RbFe3Te3 (rubidium iron telluride) [P21/m], double counting: fixed, bands: r2scan, kelvin: 600; r²SCAN+DMFT at 600 K with a fixed double counting; relative resistivity variation (assumed scattering rate 1/τ → 0.1/τ): 1 %; DMFT-calculated S²/ρ in the PM phase at 600 K: 0.1 μW/(cm K²); paramagnetic-state electron thermal conductivity at 600 K from dynamical mean-field theory: 2.8 W m⁻¹ K⁻¹